CaLa2Te3 (Immm) / r2SCAN+rVV10 / real part of the relative permittivity at 633 nm: 1.6 / Im(ε) at 633 nm: 3.3
ScAuAl (P6̄2m) / DFT-r2SCAN / real part of the relative permittivity at 633 nm: -1.2 / Im(ε) at 633 nm: 19
Y₄GeTe₂S (P2/m) / r2SCAN+rVV10 / real part of the relative permittivity at 633 nm: 4.2 / Im(ε) at 633 nm: 8.6
Zr2NiN (Cmcm) / DFT-r2SCAN / real part of the relative permittivity at 633 nm: 0.27 / Im(ε) at 633 nm: 16
CeIr3 (R-3m) / DFT-r2SCAN / real part of the relative permittivity at 633 nm: -9.6 / Im(ε) at 633 nm: 34
CsCl-type thorium monotelluride / r2SCAN+rVV10 / real part of the relative permittivity at 633 nm: 0.66 / Im(ε) at 633 nm: 11
ScMgZr₆ (Amm2) / DFT-r2SCAN / real part of the relative permittivity at 633 nm: -0.85 / Im(ε) at 633 nm: 24
CaFeRuGe₂ (I4̄m2) / DFT-r2SCAN / real part of the relative permittivity at 633 nm: 4.8 / Im(ε) at 633 nm: 18